Calculated properties

* Y3InZn2 [#123]: WC density of electronic states g(E) within roughly 0.4 eV on either side of the Fermi level 0.783 states/eV per atom
* Ag3Au [#194]: r2SCAN+SOC density of electronic states g(E) within roughly 0.4 eV on either side of the Fermi level 0.270 states/eV per atom, mixing energy relative to Au and Ag in the P63/mmc structure -55.09 meV atom⁻¹
* Ba6Na2CdIn3 [#71]: HISS density of electronic states g(E) within roughly 0.4 eV on either side of the Fermi level 0.751 states/eV per atom
* Pd6Cu2AuZn3 [Cmmm]: DFT-LDA density of electronic states g(E) within roughly 0.4 eV on either side of the Fermi level 0.268 states/eV per atom
* ZrSnSe2Te2 [#6]: rev-vdW-DF2 density of electronic states g(E) within roughly 0.4 eV on either side of the Fermi level 0.370 states/eV per atom
* Sr4Au4InAg3 [P1]: GGA-PBEsol density of electronic states g(E) within roughly 0.4 eV on either side of the Fermi level 0.457 states/eV per atom, polycrystalline shear modulus in the Voigt-Reuss-Hill approximation 19.14 GPa, Hill Young's modulus EH 51.80 GPa, frequency of the highest optical mode at Γ in the computed cell 150.0 cm-1, ΔE_mix vs. C2/m SrAuAg and C2/m SrAuIn 10.29 meV atom⁻¹, Poisson's ratio (Voigt–Reuss–Hill average) 0.353
* Mg6CdZnTe8 [#123]: r2SCAN+D4 (remark: doubtful) density of electronic states g(E) within roughly 0.4 eV on either side of the Fermi level 0.244 states/eV per atom
* Li2HfZnIn2 [#107]: optB86b-vdW density of electronic states g(E) within roughly 0.4 eV on either side of the Fermi level 0.374 states/eV per atom
* Nb2Ag [#129]: GGA-PBEsol density of electronic states g(E) within roughly 0.4 eV on either side of the Fermi level 0.861 states/eV per atom, frequency of the highest optical mode at Γ in the computed cell 231.1 cm-1
* NbSi2 [P21/m]: HSE density of electronic states g(E) within roughly 0.4 eV on either side of the Fermi level 0.303 states/eV per atom
* Sc3Ru2Tl [#123]: HSE density of electronic states g(E) within roughly 0.4 eV on either side of the Fermi level 0.345 states/eV per atom
* ScCoIr2B2 [#66], -1% (010) biaxial strain: r²SCAN density of electronic states g(E) within roughly 0.4 eV on either side of the Fermi level 0.394 states/eV per atom, strain energy Es 3.488 meV atom⁻¹, avg. in-plane stress (+ = tension) -4.771 GPa
* Sn2MnTe4 [#12]: GGA-PBEsol density of electronic states g(E) within roughly 0.4 eV on either side of the Fermi level 0.460 states/eV per atom, electron spin polarization in an energy window around EF 14.05 %, polycrystalline shear modulus in the Voigt-Reuss-Hill approximation 11.04 GPa, Hill Young's modulus EH 30.13 GPa, maximum local spin moment 3.638 μ_B, Poisson's ratio (Voigt–Reuss–Hill average) 0.365
* Ta3Nb5AlGaGe2 [#1]: r2SCAN+SOC density of electronic states g(E) within roughly 0.4 eV on either side of the Fermi level 0.618 states/eV per atom, ΔE_mix vs. P422 Ta8AlGaGe2 and P422 Nb8AlGaGe2 2.473 meV atom⁻¹
* Ge4S2Se5Te [#156]: r2SCAN+rVV10 density of electronic states g(E) within roughly 0.4 eV on either side of the Fermi level 0.263 states/eV per atom
* Al2SnGeSe3S [#8]: HISS density of electronic states g(E) within roughly 0.4 eV on either side of the Fermi level 0.211 states/eV per atom
* MoTaCN [#157]: SOGGA density of electronic states g(E) within roughly 0.4 eV on either side of the Fermi level 0.204 states/eV per atom
* silver arsenate (Ag3AsO4) [#218], +1% (001) biaxial strain: SCAN density of electronic states g(E) within roughly 0.4 eV on either side of the Fermi level 0.267 states/eV per atom
* VGeS4 [#109]: HSE density of electronic states g(E) within roughly 0.4 eV on either side of the Fermi level 0.317 states/eV per atom
* La3Bi6SbAs2 [#12], (010) biaxial strain, ε∥ = +1%, ε⊥ = 0: HSE density of electronic states g(E) within roughly 0.4 eV on either side of the Fermi level 0.485 states/eV per atom, strain energy Es 2.427 meV atom⁻¹, avg. in-plane stress (+ = tension) 1.316 GPa
* Sb3Al3N2As4 [P3m1]: DFT-LDA density of electronic states g(E) within roughly 0.4 eV on either side of the Fermi level 0.351 states/eV per atom
* CaZn5Te6 [#162]: r2SCAN+SOC density of electronic states g(E) within roughly 0.4 eV on either side of the Fermi level 0.280 states/eV per atom
* Ag3SbO4 [#218], ε = +2% along [110], all other strain components zero: GGA-PBEsol density of electronic states g(E) within roughly 0.4 eV on either side of the Fermi level 0.345 states/eV per atom, strain energy Es 0.782 meV atom⁻¹, tension-positive uniaxial stress 1.217 GPa
* Hf2Zr3MoN6 [P-62m]: HSEsol density of electronic states g(E) within roughly 0.4 eV on either side of the Fermi level 0.281 states/eV per atom